r²SCAN gives an O atom (bonded to 3 In; 3.37 Å from the defect) at an O vacancy holding one H (charge +1; as H on metal; the missing O was bonded to 3 In; nearest metals In at 2.0 Å, In at 2.2 Å, In at 2.3 Å, Ga at 3.2 Å and Zn at 3.6 Å) in amorphous InGaZnO4 of low density (4.75 g/cm³) (remark: such values missed their lab check; a learned potential made the glass) a quadrupole coupling C_Q of ¹⁷O of 5.68 MHz and a field-gradient asymmetry η of 0.75.